DFT results

Compound  Space group  System  Functional  Remark  Result
Si  -  Sc$_\text{Si}$, charge 0, spin 1/2, about Cs symmetry, nucleus: Sc with 4 Si at 2.61 to 2.67 Å, part of the defect, 2.67 Å from the atom with the most spin  PBEsol on HSE06 geometries  sensitive to the k-mesh  net spin on the atom (in its Voronoi cell) 0.142 electrons
reaction of CH$_{3}$C(O)OOH with GeH$_{2}$(OH)(GeH$_{3}$) in water to give CH$_{3}$COOH and GeH$_{2}$(OH)(OGeH$_{3}$)  -  1 mol dm⁻³ in pure water, undissociated forms, no explicit solvent  DLPNO-CCSD(T)/CBS//B3LYP-D4 plus ωB97M-V/SMD solvation  checked against only a few measurements  Gibbs energy of reaction at 25 °C -378.7 kJ/mol
the reaction RuCl2(CO)3* + AlH2* → RuCl(CO)3* + AlH2Cl* on Al-terminated RuAl(100)  -  -  RPBE//rev-vdW-DF2  this method puts whole depositions too far uphill  reaction energy (each species adsorbed separately) -0.69 eV
gas-phase dissociative electron attachment e⁻ + HtBu-amd → (CH3)3CNHC(CH2)NC(CH3)3 + H⁻  -  parent molecule: N,N'-di-tert-butylacetamidine  B2GP-PLYP-D3(BJ)//ωB97X-D3(BJ)  not checked against measurements  thermochemical threshold energy at 0 K 3.54 eV
the gas-phase ion-pair formation e⁻ + SiH3(NEtMe) → SiH3⁻ + NEtMe⁺ (rearranged) + e⁻  -  -  ωB97M-V//ωB97X-D3(BJ)  not checked against measurements  thermochemical threshold energy at 0 K 7.55 eV
vacant O site in amorphous Ga–Zn oxide (Ga:Zn = 1:5)  -  mean over samples  HSE06 hybrid DFT  a learned potential made the glass; not checked against measurements  long-range migration barrier from the deepest site (charge +2) 1.51 eV
gaseous FeCpEt(CO)  -  name: carbonyl(cyclopentadienyl)(ethyl)iron  PBE0-D3(BJ)//ωB97X-D3(BJ)  not checked against measurements  anion vertical detachment energy (the anion is rearranged) 1.06 eV
charge-compensated Gd/Sc co-doped polar orthorhombic Hf$_{0.5}$Zr$_{0.5}$O$_{2}$ (Pca2_1) with Gd on 3.12% and Sc on 3.12% of cation sites and vacancies on 1.56% of O sites  -  relaxed lattice parameters and positions (zero stress), one Hf$_{15}$Zr$_{15}$GdScO$_{63}$ SQS, no configurational averaging  HSE06 hybrid DFT  not checked against measurements  lattice constant a 5.258 Å; lattice constant b 5.054 Å; lattice constant c 5.092 Å
bare Mo(110) following nitrogen adsorption, 7.2 × 10¹⁴ cm⁻² N added  -  reaction NH3(g) → N(surface) + 3/2 H2(g), 0.84 nm² surface cell  r2SCAN+rVV10  this method missed its lab check  mean reaction energy (from zero up to this coverage) -0.92 eV
GaF$_{2}$(H$_{2}$O)–OGa(OH)$_{2}$(H$_{2}$O) + H2O (aqueous Ga–O cleavage, Ga$_{2}$O$_{3}$ cluster model)  -  3 extra explicit H2O, pure water, hydrolysis reaction  ωB97M-V/SMD//B3LYP-D4  this method missed its lab check; the metal has fewer neighbors than in many solids, so may react far more easily than its film; the metal may hold too few waters; ωB97M-V's barriers on metals are below measured ones; forms with a further bridge, which can be much lower, were left out  gas-phase electronic part of the Gibbs energy barrier at 25 °C 28.3 kJ/mol; continuum solvation part of the Gibbs energy barrier at 25 °C 19.8 kJ/mol; zero-point part of the Gibbs energy barrier at 25 °C -6.8 kJ/mol; thermal enthalpy part of the Gibbs energy barrier at 25 °C -1.6 kJ/mol; entropic (-TΔS) part of the Gibbs energy barrier at 25 °C 1.7 kJ/mol
HfO$_{4}$Zr  P$\bar{1}$, triclinic  P$_\text{O}$, chemically ordered alloy, 2i lattice site, neighbour shell of 1 Hf, 2 Zr and 1 O with mean radius 2.20 Å  G0W0 from r2SCAN + r2SCAN relaxation energies  the host's gap may be too narrow; not converged with the cell's size; not checked against measurements  transition level above valence band (+3/+1) 3.03 eV; transition level above valence band (+1/-1) 3.53 eV
α-AlF$_{3}$(01$\bar{1}$2) with one extra AlF$_{3}$ formula unit  -  reaction Al* + 3 F* + CO(g) → AlF3(CO)(g) at the added Al atom (originally bonded to 5 F), 1.92 nm² surface cell  RPBE//r2SCAN+rVV10  not checked against measurements  overall reaction energy per atom removed 1.31 eV